Simulation summary

At the HISS level, In_Si near the Si3N4/Si(001) interface (in the silicon, 3.9 Å away from interface 1) (remark: one site in one model; shallow levels aren't counted) shows a stable charge with the Fermi level at the VBM of Si of 1 e and a stable charge with the Fermi level at the CBM of Si of -1 e.